DFT results

HSEsol predicts that tetragonal Ca<sub>4</sub>BiTe<sub>2</sub>Br [I4/mmm, #139] has a theoretical band gap of 1.67 eV. MS0 gives NaGeO6I [P312] a formation energy of -1.23 eV/atom. HSE06 gives rhombohedral CuNiSn<sub>4</sub> [R-3m, #166] a volume of 21.1 Å³/atom. optB88-vdW predicts that orthorhombic Ir<sub>2</sub>RhAl<sub>3</sub> [Cmmm, #65] has a formation energy of -0.93 eV/atom. PBEsol gives trigonal HfTi<sub>2</sub>C<sub>3</sub> [P-3m1, #164] a lattice constant a of 3.678 Å, a lattice constant c of 13.09 Å, a density of 6.719 g/cm³, a mean distance to the nearest neighbour of 2.106 Å, a shortest distance from Ti to its first shell of neighbours of 2.095 Å and a longest distance from Ti to its first shell of neighbours of 2.209 Å. HSE06 gives rhombohedral CaIn<sub>2</sub>SnO<sub>6</sub> [R3, #146] (under biaxial strain of +1.5% in the (10-10) plane) a theoretical smallest direct gap of 3.268 eV. r²SCAN predicts that monoclinic AgAu<sub>3</sub>Br<sub>3</sub>I [Cm, #8] has a mean distance from the Au site to its 4 nearest neighbours of 2.724 Å. r²SCAN gives cubic Ba<sub>2</sub>ZnGe [Fm-3m, #225] (remark: without LO-TO splitting) a highest zone-center phonon of 106 cm-1.